Computed values

When MnS (Fm-3m) is measured, the ordered moment is 5 μB (α, for Mn, 4.2 K). With PBE, we obtain for alpha-manganese monosulfide (remark: not the ground state) a DOS within ~0.2 eV of E_F of 0.526 states/eV per atom, an average electron speed at the Fermi level of 5.456 10⁵ m/s, a DOS spin polarization near E_F of -5.47 %, a largest local magnetic moment (spin contribution) of 4.078 μ_B and a mean ρ_0 × λ over crystal directions of 10.85 10⁻¹⁶ Ω m².

Calculations on BFN [Amm2] with rSCAN yield a computed band gap of 0.00 eV.

Calculations on tin(IV) sulfide [Fd-3m] (+0.8% [111] uniaxial strain) with PBE yield a conduction-band effective mass of 0.41 m0.

With PBE, we obtain for intermetallic CoFe [P-6m2] (+2% [0001] uniaxial strain) (remark: doubtful) a DOS within ~0.2 eV of E_F of 1.892 states/eV per atom, an average electron speed at the Fermi level of 2.427 10⁵ m/s, a total energy per atom referenced to zero strain of 5.905 meV/atom and a uniaxial stress (+ tensile, − compressive) of 8.989 GPa.